Calculated properties

[LAK on r²SCAN geometries] amorphous oxide of Ga and Zn in the atomic ratio 2:1, O atom (of a hydroxyl; neighbours Ga at 1.93 Å (which has 4 O), Ga at 2.15 Å (6 O); H at 0.966 Å; 0.97 Å from the defect) at interstitial H (charge -1; as a hydroxyl; nearest metals Ga at 2.5 Å, Ga at 2.7 Å, Ga at 3.1 Å, Ga at 3.3 Å and Ga at 3.3 Å) (remark: such values missed their lab check; a learned potential made the glass; metals trap two of the electrons; includes a lasting rearrangement of the glass; the sign means little, as η is near 1): ¹⁷O QCC (C_Q) = -6.86 MHz, asymmetry parameter η of the electric field gradient tensor = 0.84
[r²SCAN molecular dynamics] fluorinated (-111) surface of monoclinic HfO2 with 18.3 fluorine atoms per square nanometer, one impact of a neutral 50 eV Xe atom, projectile launched perpendicular to the surface, aimed to miss fluorine at height 1.0 Å by 1.14 Å and hafnium at depth 0.5 Å by 1.30 Å, 0 K substrate, negative depths lie above the highest host atom (remark: one trajectory, not a mean): instantaneous penetration depth of the projectile at 49.6 fs = -0.72 Å, instantaneous penetration depth of the projectile at 53.7 fs = -0.55 Å, instantaneous penetration depth of the projectile at 113.8 fs = 0.01 Å, instantaneous penetration depth of the projectile at 221.5 fs = -1.72 Å, instantaneous penetration depth of the projectile at 310.7 fs = -3.62 Å, instantaneous penetration depth of the projectile at 370.5 fs = -4.91 Å
[r2SCAN meta-GGA] Nb-site Hf in amorphous Ni60Nb40, unweighted average over sites (remark: a learned potential made the glass): net Bader charge of Hf = 1.40 e, VB(Hf) = 13.9 Å³, magnetic moment of Hf = 0 μ_B, nearest-neighbor distance of Hf = 2.61 Å
[CCSD(T) with measured sublimation enthalpies] reaction WH2Cp2(g) + 13 O2(g) → W(s) + 10 CO2(g) + 6 H2O(g): reaction enthalpy at 298 K = -58.36 eV
[r2SCAN meta-GGA] O_i near the a-HfO2/a-Al2O3 interface, 0.9 Å into the amorphous HfO2 from interface 1, bonded to 1 Hf + 1 O at charge +2, bonded to 2 Al + 1 Hf at charge -2 (remark: one site in one model; a metastable level in HSE06; includes a wider rearrangement of the stack; not converged with the cell's size; its depth differs with its charge; the same calculation in HSE06 missed its lab check): E(0/-1) − EV, with EV of amorphous HfO2 = 1.01 eV
[harmonic transition-state theory on r²SCAN+rVV10//rev-vdW-DF2] reaction RuCp2* → Ru(Cp)* + (Cp)* on Ru(10-15) precovered with 11.8 H per nm², supercell area of 1.69 nm² (remark: the same calculation in rev-vdW-DF2 missed its lab check on clean surfaces' barriers; an adsorbate's ring lies on the surface, and has nearly left its metal; may be too fast, as any rise to the separated fragments isn't counted): log₁₀ of the forward rate constant kf (s⁻¹) at 200 °C = 11.6, log₁₀ of the forward rate constant kf (s⁻¹) at 300 °C = 11.9, log₁₀ of the forward rate constant kf (s⁻¹) at 400 °C = 12.1
[LC-ωPBE-D3(BJ)/SMD//B3LYP-D4] the aqueous cleavage of the Si-O bond of Si(CH3)2-O in the ring Si(CH3)2O(SiH2O) (a cluster model of a low-k organosilicate) by acid hydrolysis with H3O⁺, 3 further explicit waters, etchant at 1 mol/L, an alternative to the lowest path found, direct path with no adduct (remark: this method missed its lab check; probably too high, as the hydronium must stay beside the bond): effective activation Gibbs energy at 25 °C (maximum rise above the lowest preceding minimum, reactants included) = 56.7 kJ mol⁻¹
[harmonic transition-state theory on optB88-vdW//rev-vdW-DF2] SiH4* dissociation into SiH3* and H* on the Si-terminated (112) surface of tetragonal WSi2 with 18.5 preadsorbed W atoms per nm², supercell area of 1.24 nm² (remark: the same calculation in rev-vdW-DF2 missed its lab check on clean surfaces' barriers; the surface itself rearranges; the layer rearranges into a higher form than its reference, and a lower one may exist; the layer is metastable; only an estimate, as no saddle converged): log₁₀ of the surface reaction probability per collision from the gas phase at 300 °C = 0.0
[HSE06 on r²SCAN geometries] amorphous oxide of In and Ga in the atomic ratio 2:1, O atom (bonded to 2 In and 1 Ga; 2.55 Å from the defect) at an O vacancy holding two H (charge 0; as two H on metals; the missing O was bonded to 1 In and 2 Ga; nearest metals Ga at 1.9 Å, Ga at 2.0 Å, In at 2.5 Å, In at 3.1 Å and In at 3.3 Å) (remark: such values missed their lab check; a learned potential made the glass): ¹⁷O QCC (C_Q) = 4.95 MHz
[HSE06 hybrid DFT] α-Al2O3 (space group R-3c), Y on Al's site next to interstitial O, charge +1, spin 1/2, about C1 symmetry, nucleus: O with 4 Al at 1.86 to 2.03 Å, 2.33 Å from the atom with the most spin: Np↑ − Np↓ in the atom's PAW sphere = 0.089 electrons
[DD-PBE0 on r²SCAN geometries] single interstitial W atom in a-Si4O5N2, defect charge +1, EF at mid-gap, mean over cells (lowest-energy site in each) (remark: not checked against measurements; a learned potential made the glass): solution energy relative to a free tungsten atom = -3.11 eV
[HSE06 on r²SCAN geometries] amorphous oxide of In and Zn in the atomic ratio 1:2, O atom (bonded to 2 In and 2 Zn at 1.99 to 2.29 Å), defect-free quenched configuration #6 (remark: such values missed their lab check; a learned potential made the glass; the sign means little, as η is near 1): ¹⁷O QCC (C_Q) = 0.94 MHz
[harmonic transition-state theory on RPBE//rev-vdW-DF2] SiI2CH3* → SiICH3* + I* on Si/Ti-terminated Ti5Si3(0001) (remark: the program warned about an electronic state; no saddle was found on the path): log₁₀ of the forward rate constant kf (s⁻¹) at 200 °C = 7.3, log₁₀ of the forward rate constant kf (s⁻¹) at 300 °C = 8.5, log₁₀ of the forward rate constant kf (s⁻¹) at 400 °C = 9.4, log₁₀(k_−1/s⁻¹), reverse step, per site with θ = 1 for each reacting adsorbate, T = 300 °C = -1.3
[HSE06 hybrid DFT] cubic ordered Mg0.125Zn0.875Se (space group F-43m), interstitial C atom, alloy with ordered site occupancies (remark: a lower state may be missing; a charge may not be stable; the host's gap may be too narrow; this method missed its lab check): transition level ε(+3/+2) measured from the VBM = 0.17 eV, transition level ε(+3/+2) measured down from the CBM = 2.32 eV, transition level ε(-1/-2) measured from the VBM = 2.49 eV, transition level ε(-1/-2) measured down from the CBM = 0.00 eV
[DFT (PBEsol)] cubic Rh (elemental rhodium) (space group Fm-3m), tin atoms randomly occupying rhodium lattice sites, concentration of 12.0 per 100 host sites: calculated density = 12.3 g cm⁻³, volume change relative to the perfect crystal with the same number of lattice sites (uncertainty at least 0.5 percentage points) = 5.3 %
[RPBE on r²SCAN geometries] orthorhombic TiSi (titanium monosilicide) (space group Pnma), Cr at the Ti position: local magnetic moment on Cr = 1.88 μ_B
[r²SCAN+rVV10] Cl2 adsorbate on a bare β-Si3N4(0001) slab, molecular adsorption, coverage 0.67 nm⁻² (remark: the surface is metastable, as it has a lower form; at best metastable, as a reacted form is lower in r2SCAN+rVV10): Q_Bader(adsorbate), net = -0.25 e, adsorption-induced vacuum level shift = 0.00 eV
[PBEsol ΔSCF on r²SCAN+rVV10 geometries] α-cristobalite SiO2(101) surface with 4.9 single silanol groups per nm², C atom (in CH3Cl3W; bonded to 3 H and W) of the adsorbed product of the step O-WCl4* + AlMe3 → O-WMeCl3* + AlMe2Cl (earlier: WCl5 binds at O-H and loses Cl as HCl), adsorbed at an areal density of 0.61/nm² (remark: not checked against measurements; the product may have lower forms): C 1s CLS (reference: C bonded to 3 H and Al in TMAl gas) = -0.05 eV
[G0W0@ωB97X-D3(BJ)//ωB97X-D3(BJ)] gaseous BCl3, name: boron trichloride (remark: not checked against measurements): ionization energy of occupied level 6, counted from the highest, degenerate levels grouped = 25.9 eV, ionization energy of occupied level 7, counted from the highest, degenerate levels grouped = 27.2 eV
[r²SCAN molecular dynamics] aluminum (110) (clean starting surface, added bromine coverage 6.7 nm⁻²), recoil ejection of AlBr from the surface, whole AlBr group kicked away from the surface along its normal, ligands shared with neighbours included, 7 Al-Al, 1 Al-Br and 1 Br-Al surface bonds, Al 2.24 Å below the topmost atom, 0.90 nm² slab cell at 0 K (remark: this method missed its lab check on differences between elements' cohesive energies; it probably has to squeeze past another atom; the threshold for a recoil of one of its atoms alone could be quite different): threshold energy for recoil ejection = 3.49 eV, ratio of the threshold recoil energy Tth to the fixed-atom removal energy E_rem = 1.21
[HSE06 hybrid DFT] β-gallium sesquioxide, complex of N at the O position and the Ga vacancy, 4 O around the Ga site (mean 1.84 Å) and 3 Ga around the O site (mean 1.87 Å), M = 0 μ_B for charge +2, 1 μ_B for charge +1 (remark: one charge is never the lowest (negative U); the same atoms are lower as another defect; it has rearranged away from the named sites; such energies were too low in their lab check): vertical optical transition energy for electron ionization at q = +1 = 3.23 eV
[harmonic transition-state theory on r²SCAN+rVV10//rev-vdW-DF2] F elimination from adsorbed SiHF2 to adsorbed SiHF on Si-terminated ZrSi2(021) (lattice axes c < a < b) (remark: the same calculation in rev-vdW-DF2 missed its lab check on barriers): log₁₀ of the forward rate constant kf (s⁻¹) at 200 °C = 1.1, log₁₀ of the forward rate constant kf (s⁻¹) at 300 °C = 3.1, log₁₀ of the forward rate constant kf (s⁻¹) at 400 °C = 4.5, log₁₀(k_−1/s⁻¹), reverse step, per site with θ = 1 for each reacting adsorbate, T = 300 °C = 2.3
[LAK on r²SCAN geometries] amorphous In-Ga-Zn-O (In:Ga:Zn = 2:1:1), In atom (bonded to 6 O; 3.16 Å from the defect) at interstitial H (charge -1; as H on metal; nearest metals In at 1.8 Å, Ga at 1.9 Å, Ga at 2.7 Å, Ga at 3.2 Å and In at 3.2 Å) (remark: such values missed their lab check, which had only other elements; a learned potential made the glass; the structure isn't a minimum in HSE06; usually not the lowest form at this charge; includes a lasting rearrangement of the glass): ¹¹⁵In NMR quadrupolar coupling parameter C_Q = 78 MHz
[r2SCAN meta-GGA] interfacial Nb in the Rh(111)/Ti-TiN(111) coincidence interface (Ti-terminated TiN), solute coverage 1 atom per 1.00 nm², 16:13 coincidence cell, 13.9° rotation, TiN strained -0.4% and -0.4% (remark: not checked against measurements; an idealized interface, with no sites tried inside the TiN; the conductor would break within itself first): free-surface segregation energy of a solute from a substitutional site in bulk Rh to the Rh fracture surface (negative if bound) = -0.32 eV
[r²SCAN ΔSCF on r²SCAN+rVV10 geometries] Ge(100)-2×1 surface saturated with H–Ge–Ge–SH dimers, all oriented the same way within a row, surface S atom (bonded to Ge, and to Al of the adsorbate; 0.1 Å below the adsorbate-free surface's top heavy atom) beside the adsorbed product of the step S-H* + AlMe3 → S-AlMe2* + CH4, adsorbed at an areal density of 0.78/nm² (remark: its lab check passed, but had no case like this; the product may have lower forms): S 2p3/2 binding energy (referenced to the vacuum level of the adsorbate-free surface, calibrated to one measured line) = 165.99 eV
[RPBE on r²SCAN geometries] hexagonal NbN (niobium(III) nitride) (space group P-6m2), interstitial Sn atom (remark: not checked against measurements; it pushes an atom of N off its site): solution energy of Sn relative to bulk Sn = 13.29 eV
[optB88-vdW//rev-vdW-DF2] reaction TaCp2(NH)* → TaCp(NH)* + (Cp)* on N-terminated ε-TaN(10-11) (remark: this method puts whole depositions too far uphill): ΔE of reaction with adsorbates at infinite separation = -0.64 eV
[r2SCAN meta-GGA] amorphous indium germanium oxide (In:Ge = 5:1 in atomic ratio) with interstitial hydrogen, EF at the CBM, referenced to ½H2 (remark: a learned potential made the glass; not checked against measurements): SD of E_form over sites (charge state +1) = 0.26 eV, standard deviation of the formation energy over sites in charge state -1 (only hydride configurations counted for charge -1) = 0.23 eV
[transition-state theory on RPBE-D3(0) on r²SCAN+rVV10 geometries] one F atom on suspended 1H-MoS2 monolayer with a closest-spaced top–bottom pair of S vacancies (remark: not checked against measurements; bonds of the sheet break open; only between two bound sites, not for getting free; leaving the opening costs more; rough, by a factor of ten or more; no tunnelling): decimal logarithm of the 25 °C crossing rate in s⁻¹ over the through-sheet barrier from the as-landed state = -26.7, decimal logarithm of the 400 °C crossing rate in s⁻¹ over the through-sheet barrier from the as-landed state = -4.7
[harmonic transition-state theory on RPBE//rev-vdW-DF2] SiHCl3(ads) → SiCl3(ads) + H(ads) on Si-terminated IrSi(011), axes b < a < c, at an Si precoverage of 7.6 nm⁻², supercell area of 1.57 nm² (remark: may be too fast, as any rise to the separated fragments isn't counted): log₁₀ of the surface reaction probability per collision from the gas phase at 300 °C = -9.8
[r²SCAN+rVV10] a parallel bilayer of GaSe-type InS sliding from AbbA BccB to AbbA CaaC stacking, sites lettered from the bottom, anions in capitals (remark: this method missed its lab check): width of a shear stacking boundary according to the Frenkel-Kontorova model = 3.45 nm
[BEEF-vdW on rev-vdW-DF2 geometries] bare RuAl(110), ordered monolayer of the alkyne C6H10 (R-C≡CH → RCC* + ½ H2, R = butyl) (remark: this kind of calculation missed its lab check; r2SCAN+rVV10's magnetism here may be an artefact): energetically most favorable coverage on a per-molecule basis (out of 3.19, 3.99 and 5.32) = 3.99 molecules/nm²